PdCu4Sb (space group F-43m) was studied in BEEF-vdW, where its density of states within about 0.2 eV of the Fermi level equals 0.419 states/eV per atom. Within HSE06, Hf3NbN4 (space group Pmmm) is found to have a density of states within about 0.2 eV of the Fermi level of 0.281 states/eV per atom. Ti2VGeSi5 (space group C2) was studied in r2SCAN+SOC, where its density of states within about 0.2 eV of the Fermi level equals 0.325 states/eV per atom. Within r2SCAN, V4AuAlC2 (space group P-6m2) is found to have a density of states within about 0.2 eV of the Fermi level of 0.496 states/eV per atom. NbAuLi (space group Cmme) was studied in HISS, where its density of states within about 0.2 eV of the Fermi level equals 0.291 states/eV per atom. Within HSE12s, Pt2NiGa (space group P4/mmm) (+6.75% shear strain between [001] and [100]) (remark: doubtful: the cells may be in different spin or electronic states, so their differences needn't come from the stated change) is found to have a density of states within about 0.2 eV of the Fermi level of 0.219 states/eV per atom, a spin polarisation near the Fermi level of -27.03 %, a largest spin moment on one atom of 1.595 μB and an energy relative to the unstrained cell of -8.933 meV/atom. LuHg (space group Pm-3m) (on the lattice of LiHg) was studied in r2SCAN, where its density of states within about 0.2 eV of the Fermi level equals 0.725 states/eV per atom and its mean Fermi velocity equals 5.078 10⁵ m/s. Ta3V2 (space group I4/mmm) was studied in HSEsol, where its density of states within about 0.2 eV of the Fermi level equals 1.238 states/eV per atom. Within HISS+SOC, Hf3CO2 (space group Immm) (+2% biaxial strain in the (001) plane) is found to have a density of states within about 0.2 eV of the Fermi level of 0.235 states/eV per atom, an energy relative to the unstrained cell of 12.45 meV/atom and a mean in-plane stress, positive in tension of 7.788 GPa. Within vdW-DF-cx, SnGe (space group C2/m) is found to have a density of states within about 0.2 eV of the Fermi level of 0.042 states/eV per atom. MoCo2B2 (space group I4/mmm) (on the lattice of NbCo2B2) was studied in PBEsol, where its density of states within about 0.2 eV of the Fermi level equals 0.668 states/eV per atom, its Drude plasma energy (mean over directions) equals 4.955 eV, its Drude plasma energy (in the basal plane) equals 4.106 eV, its Drude plasma energy (along c) equals 6.320 eV, its resistivity times mean free path, ρλ (mean over directions) equals 7.835 10⁻¹⁶ Ω m² and its resistivity times mean free path, ρλ (in the basal plane) equals 10.33 10⁻¹⁶ Ω m². Within r2SCAN+rVV10, cobalt monoboride (space group Pnma) (+1.6% biaxial strain in the (001) plane) is found to have a density of states within about 0.2 eV of the Fermi level of 0.230 states/eV per atom, an energy relative to the unstrained cell of 6.238 meV/atom and a mean in-plane stress, positive in tension of 8.066 GPa. V3S2 (space group I4/mmm) (at 6 GPa) was studied in optB88-vdW, where its density of states within about 0.2 eV of the Fermi level equals 0.689 states/eV per atom. Ta6O (space group C2/m) (-1.2% biaxial strain in the (001) plane) was studied in optB88-vdW, where its density of states within about 0.2 eV of the Fermi level equals 0.544 states/eV per atom. Pd5In (space group P-6m2) (on the lattice of Ag5In) was studied in PBEsol, where its density of states within about 0.2 eV of the Fermi level equals 1.790 states/eV per atom, its Drude plasma energy (mean over directions) equals 3.995 eV, its Drude plasma energy (in the basal plane) equals 4.278 eV, its Drude plasma energy (along c) equals 3.357 eV, its resistivity times mean free path, ρλ (mean over directions) equals 9.497 10⁻¹⁶ Ω m² and its resistivity times mean free path, ρλ (in the basal plane) equals 7.949 10⁻¹⁶ Ω m². L12 Pt3Ti (space group Pm-3m) was studied in LDA (remark: doubtful), where its density of states within about 0.2 eV of the Fermi level equals 0.484 states/eV per atom.